Compound, Space group, Case, Theory, Remark, Result
4H-SiC, P63mc, "Nb on Si's site, 4H polytype, quasi-cubic (k) Si site, charge -1, 2 unpaired electrons", GGA-PBEsol, "rough, as its electronic state depends on the k-points; sensitive to a small gap between the defect's levels", smallest eigenvalue of the on-site force-constant matrix of Nb 12.4 eV/Å²; intermediate principal on-site spring constant k_mid of niobium 26.9 eV/Å²; on-site force constant of Nb along the stiffest direction 26.9 eV/Å²
amorphous 1:4:1 indium-gallium-zinc oxide, -, "O atom (bonded to 1 In and 2 Ga at 1.87 to 2.02 Å), non-defective cell, melt-quench realization 6", r2SCAN with semicore states, such values missed their lab check; a learned potential made the glass, NQCC C_Q for ¹⁷O 6.27 MHz
wurtzite GaN, P63mc, "interstitial H next to interstitial N, net spin 1 μB at charge +1 and 0 μB at charge 0", r2SCAN + one-dimensional multiphonon theory with HSE06 coupling, "from an extrapolated curve; depends on where the coupling is taken; such values missed their lab check badly, and real capture can be far faster", direct MPE hole capture cross section at 300 K (initial charge 0) 8.9e-16 cm²
short-circuited VN(001)/BaTiO3(001)/VN(001) heterostructure with BaTiO3 in the tetragonal P4mm phase, -, "16 cation planes thick, ending in TiO2 below and BaO above, rock-salt VN strained to fit the film, abrupt single-domain model, polarized away from the top interface, at the interface that the polarization points away from", r2SCAN+rVV10, not checked against measurements, "vertical distance between the outermost film cations and the electrode's surface plane 2.77 Å; buckling of the interfacial electrode plane 0.75 Å; net charge of the nearer electrode half by Bader partitioning, normalised to interface area 1.75 e/nm²; average Bader charge per O atom in the film's outermost O layer -1.23 e; maximum O–cation rumpling at the film's termination (positive for O outward) 0.57 Å"
"aqueous conversion of [Y(C6H4O2)2(H2O)4]⁻ (square antiprismatic, singlet, ligand bound by 4 phenolic O) to [Y(C6H4O2)2(H2O)5]⁻ (dodecahedral, singlet, ligand bound by 3 phenolic O)", -, "balanced by liquid water; ligand, in any protonation state: catecholate", r2SCAN-D4/SMD//B3LYP-D4 with no outer waters, not checked against measurements, change in standard Gibbs free energy at 25 °C 10.0 kJ/mol
bare Ir(111) substrate, -, "ordered monolayer of the thiol C12H23F3S (R-SH → RS* + ½ H2, R = 12,12,12-trifluorododecyl), 3.14 × 10¹⁴ molecules/cm², 1 per cell", r2SCAN+rVV10 on rev-vdW-DF2 geometries, not checked against measurements, work function of the bare surface 5.64 eV
octafluorocyclobutane adsorbed on amorphous HfO2 with 6.7 F per nm², -, "adsorbed as the whole molecule, 0.84 per square nanometre", r2SCAN+rVV10, "one small patch, and a learned potential made the glass; the surface is metastable, as it has a lower form", shortest bond from adsorbate F to surface Hf 2.60 Å; maximum adsorption-induced C–F bond length change 0.029 Å
rutile GeO2, No. 136, "Ga-for-Ge substitution paired with a Si-for-Ge substitution, charge 0, spin 1/2, about Cs symmetry, nucleus: Ga with 6 O at 1.89 to 2.08 Å, part of the defect, 2.08 Å from the atom with the most spin", DD-PBE0 on HSE06 geometries, the isotropic part lacks core polarization, gallium-69 contact hyperfine constant -30.1 MHz; dipolar hyperfine coupling T(⁶⁹Ga) (A∥ = A_iso + 2T) -0.59 MHz
single Zr atom on freestanding 1H-MoSe2 monolayer with two adjacent Se column vacancies (four Se atoms missing), -, -, RPBE on r2SCAN+rVV10 geometries, not checked against measurements; leaving the opening costs more, activation energy for penetration of the sheet from the site where it lands 0.82 eV
wurtzite-phase AlN (0001) layer between two grounded Ni-terminated NiSi2 (001) contacts, -, "8 cation planes thick, fluorite-type NiSi2 strained to fit the film, abrupt single-domain model, polarized from bottom to top, with one N vacancy in the outermost layer at the bottom interface, one per 75 Å², neutral cell, planes counted from the interface that the polarization points away from", r2SCAN+rVV10, not checked against measurements; an electrode reconstructed, out-of-plane polar cation–anion displacement in cation layer 7 0.58 Å; out-of-plane polar cation–anion displacement in cation layer 8 0.61 Å
Cu (fcc) sigma-9 (221)[1-10] symmetric tilt boundary containing Ga, -, "ground-state solute position, one solute per 0.77 nm² of boundary", r²SCAN, -, r_min(Ga–Cu) measured from the solute 2.39 Å; Bader charge of solute Ga 0.23 e; volume of the Voronoi polyhedron around the Ga solute 12.1 Å3
Ni2Al3, No. 164, "vacancy-assisted Cr migration, substituting for Ni, as a complex with a vacant Ni site", r²SCAN, this method missed its lab check; an upper bound, activation energy of diffusion at a fixed vacancy concentration 2.33 eV
"indium gallium oxide (amorphous, 2 In per 1 Ga)", -, "O atom (bonded to 1 In and 3 Ga at 1.86 to 2.65 Å), non-defective cell, melt-quench realization 4", r2SCAN with semicore states, such values missed their lab check; a learned potential made the glass, NQCC C_Q for ¹⁷O 5.12 MHz
vacant Ge site near the interface between a SiO2 layer and the underlying Si0.75Ge0.25(110) held at the in-plane lattice constant of Si, -, "Si0.75Ge0.25 side of interface 1, d = 4.8 Å, NN = 1 Ge + 3 Si", HSE, one site in one model; shallow levels aren't counted; a nearby site is lower; a lower state of another sort isn't counted; the carrier is trapped on other atoms nearby, charge state with minimum formation energy at the Si0.75Ge0.25 VBM 0.00 e; stable charge state at the CBM of Si0.75Ge0.25 -2 e
gas-phase reaction Ti(NH2)Br3 + NH3 → Ti(NH2)2Br2 + HBr, -, -, ωB97M-V//ωB97X-D3(BJ), this method missed its lab check on activation energies; the saddle lies below the separated products, enthalpic barrier at 298 K from infinitely separated reactants along the singlet reaction path 50.6 kJ/mol
"indium zinc oxide (amorphous, 1 In per 3 Zn)", -, "10 O atoms (those within 4 Å of the defect) at an O vacancy (charge +2; the missing O was bonded to 1 In and 3 Zn; nearest metals Zn at 2.4 Å, In at 2.4 Å, Zn at 2.5 Å, Zn at 2.7 Å and Zn at 2.9 Å)", r²SCAN, "not checked against measurements; a learned potential made the glass; without the cell's charged background, about 0.2 eV higher per unit of positive charge", initial-state ⟨E_B(defect) − E_B(no defect)⟩ for the O 1s level of the same atoms 0.33 eV
rutile SnO2, -, "In-for-Sn substitution paired with an In-for-Sn substitution, charge 0, spin 1, about Cs symmetry, nucleus: Sn with 6 O at 2.01 to 2.18 Å, 3.96 Å from the atom with the most spin", r2SCAN on HSE06 geometries, -, net spin within the atom's Voronoi cell -0.008 electrons
"the aqueous cleavage of the Si-Si bond of SiF2-Si on an edge of a ten-atom cage cut from silicon and capped with H, as on a (100) face (a cluster model of silicon) by acid hydrolysis with H3O⁺", -, "3 further explicit waters, etchant at 1 mol/L, associative path", ωB97M-V/SMD//B3LYP-D4, "this method missed its lab check; probably too high, as the hydronium must stay beside the bond", relative electronic energy of the product complex (separated reactants set to zero) -110.1 kJ/mol
manganese cluster (n = 5) on a bare GaAs(110) substrate, -, "putative global minimum, unreacted with the surface", r2SCAN+rVV10, "this method missed its lab check; an atom lies within the surface; may include a change of the surface itself; includes a change of depth between the clusters; a larger cell may hold a lower, longer shape; rests on an intact structure that is metastable against reacting with the surface; the flat form isn't level", energy to remove one atom from the cluster as an isolated adatom 0.30 eV
"fluorinated wurtzite ZnO(0001), with 5.6 bridging F per nm²", -, "etch step *ZnF2 + *O + HF(g) + H2O(g) → *ZnF2-F + *O-H + H2O(g), where F is shared with Zn and Zn (HF splitting its H-F bond over ZnF2 and O, with H2O as the proton's relay), 1.08 nm² cell", r2SCAN+rVV10, not checked against measurements; other bonds change too; the polar slab has an unscreened field; the product isn't quite the equation's, "net reaction energy including product desorption, relative to the separated reactants -0.89 eV; energy of the adsorbed products relative to the separated reactants, before desorption -2.06 eV; desorption energy (E_des) of the gas-phase product 1.17 eV"
"splitting of the Zn(OH)(H2O)2-OZn(OH)(H2O)2 cluster at its Zn-O linkage by HF2⁻ in aqueous medium (model for IGZO, ITO and other In, Ga, Zn or Sn oxides)", -, "3 additional explicit waters, etchant concentration 1 mol/L, via initial coordination of the entering group to the metal", LC-ωPBE-D3(BJ)/SMD//B3LYP-D4, "this method missed its lab check; includes the metal's uptake of water; the metal may hold too few waters; forms with a further bridge, which can be much lower, were left out", "ΔG of the first intermediate (bond unbroken, new non-aqua ligand on the metal) vs. separated reactants at 25 °C -29.4 kJ/mol; free energy of the second transition state (formation of the Zn–F bond) relative to the isolated reactants at 25 °C 1.2 kJ/mol; second-intermediate free energy referenced to the free reactants (bond not yet broken, entering group other than water bonded to the metal, 25 °C) -26.3 kJ/mol; Gibbs energy of the third transition state relative to the separated reactants (Zn-O forms and Zn-O breaks, 25 °C) 18.9 kJ/mol"
gaseous BCl2(hfac)⁻, -, "doublet, anion of: dichloro(hexafluoroacetylacetonato)borane", ωB97X-D3(BJ), -, min. B-Cl distance (centre to ligand) 1.846 Å; maximum B–Cl distance (central atom to ligand) 1.887 Å; r(B-O) (center to ligand) 1.469 Å; θ(Cl–B–Cl) 111 °; smallest chlorine–boron–oxygen angle 108 °; θ_max(Cl–B–O) 109 °
one Ru adatom at the triangular-microfaceted B step of the Re(0001) surface, -, -, transition-state theory on r2SCAN+rVV10, this method missed its lab check on barriers, step-down hop rate per path at 25 °C 1.9 s⁻¹; step-down hop rate per path at 100 °C 540 s⁻¹; step-down hop rate per path at 250 °C 350000 s⁻¹; step-down hop rate per path at 400 °C 1.3e+07 s⁻¹
amorphous 5:1:6 indium-gallium-zinc oxide, -, "O atom (bonded to 3 In; to 4 In without the defect; 3.64 Å from the defect) at an O vacancy (charge 0; the missing O was bonded to 3 In; nearest metals In at 1.5 Å, In at 2.2 Å, In at 2.6 Å, In at 3.5 Å and Zn at 3.5 Å)", HSE06 on r2SCAN geometries, such values missed their lab check; a learned potential made the glass; includes a lasting rearrangement of the glass, NQCC C_Q for ¹⁷O 5.39 MHz